1. α-quartz silica (#154), (C_Si–Vac_O) defect complex, charge +1, spin 1/2, about C1 symmetry, nucleus: O with 2 Si at 1.61 to 1.62 Å, 1.62 Å from the atom with the most spin: r²SCAN on HSE06 geometries (remark: this charge is never the stable one; in a test radical the isotropic part was over 25% off the all-electron value) isotropic ¹⁷O hyperfine coupling a -52.8 MHz, axial ¹⁷O hyperfine coupling b (A∥ = a + 2b) -13.3 MHz
2. monoclinic HfO2 (P21/c), interstitial O next to interstitial O, charge +1, spin 1/2, about C1 symmetry, nucleus: O with 1 O at 1.46 Å and 3 Hf at 2.11 to 2.37 Å, part of the defect, 3.79 Å from the atom with the most spin: PBEsol on HSE06 geometries isotropic ¹⁷O hyperfine coupling a 0.41 MHz, axial ¹⁷O hyperfine coupling b (A∥ = a + 2b) -0.14 MHz, quadrupole coupling eQVzz/h of ¹⁷O -16.6 MHz, net spin on the atom (in its Voronoi cell) -0.001 electrons